Simulation summary

Cs3MgMn2Cl9 in R3m / r2SCAN+U+rVV10 / mean atoms-in-molecules (AIM) charge on Cs: 0.88 e / mean atoms-in-molecules (AIM) charge on Mg: 1.74 e / mean atoms-in-molecules (AIM) charge on Mn: 1.44 e / mean atoms-in-molecules (AIM) charge on Cl: -0.81 e
Na2Cu2PuTe4 in C2/m / r2SCAN+rVV10 / mean atoms-in-molecules (AIM) charge on Na: 0.86 e / mean atoms-in-molecules (AIM) charge on Cu: 0.20 e / mean atoms-in-molecules (AIM) charge on Pu: 1.55 e / mean atoms-in-molecules (AIM) charge on Te: -0.92 e
EuPt2Si2 in P4/nmm / r2SCAN / mean atoms-in-molecules (AIM) charge on Eu: 1.44 e / mean atoms-in-molecules (AIM) charge on Pt: -1.58 e / mean atoms-in-molecules (AIM) charge on Si: 0.86 e
Pd5Pt4Au in P4/mmm / r2SCAN / mean atoms-in-molecules (AIM) charge on Pd: 0.13 e / mean atoms-in-molecules (AIM) charge on Pt: -0.13 e / mean atoms-in-molecules (AIM) charge on Au: -0.09 e
LaRuAl5 in P4/mmm / r2SCAN / mean atoms-in-molecules (AIM) charge on La: 1.00 e / mean atoms-in-molecules (AIM) charge on Ru: -4.34 e / mean atoms-in-molecules (AIM) charge on Al: 0.67 e
Hf3ZnN in Cmcm / r2SCAN / mean atoms-in-molecules (AIM) charge on Hf: 1.23 e / mean atoms-in-molecules (AIM) charge on Zn: -1.66 e / mean atoms-in-molecules (AIM) charge on N: -2.02 e
MoPt2 in Cmcm / r2SCAN / mean atoms-in-molecules (AIM) charge on Mo: 1.08 e / mean atoms-in-molecules (AIM) charge on Pt: -0.54 e
Ca4Zn3Al in R-3m / r2SCAN / mean atoms-in-molecules (AIM) charge on Ca: 1.29 e / mean atoms-in-molecules (AIM) charge on Zn: -1.24 e / mean atoms-in-molecules (AIM) charge on Al: -1.44 e